Calculated properties

Q: What does r2SCAN+rVV10 give for a Pca2_1 HfO$_{2}$ (001) slab in vacuum (12 cation layers) (P along c, 1 F⁻ adsorbed on the P+ surface and 1 F substituting for O on the P− surface per 26 Å²) (remark: not checked against measurements)?
A: The mean Bader charge of the cations in cation layer 1 from the face the polarization points toward is 2.63 e, the mean Bader charge of the cations in cation layer 2 from the face the polarization points toward is 2.66 e, the mean Bader charge of the cations in cation layer 3 from the face the polarization points toward is 2.66 e, the mean Bader charge of the cations in cation layer 4 from the face the polarization points toward is 2.66 e, the mean Bader charge of the cations in cation layer 5 from the face the polarization points toward is 2.66 e and the mean Bader charge of the cations in cation layer 6 from the face the polarization points toward is 2.66 e.

Q: What does r2SCAN+rVV10 give for a Pca2_1 ZrO$_{2}$ (110) slab in vacuum (16 cation layers) (polar axis along c, clean surfaces) (remark: not checked against measurements)?
A: The average Bader charge per cation in cation layer 1 from each surface, both sides averaged is 2.59 e, the average Bader charge per cation in cation layer 2 from each surface, both sides averaged is 2.67 e, the average Bader charge per cation in cation layer 3 from each surface, both sides averaged is 2.68 e, the average Bader charge per cation in cation layer 4 from each surface, both sides averaged is 2.68 e, the average Bader charge per cation in cation layer 5 from each surface, both sides averaged is 2.68 e and the average Bader charge per cation in cation layer 6 from each surface, both sides averaged is 2.68 e.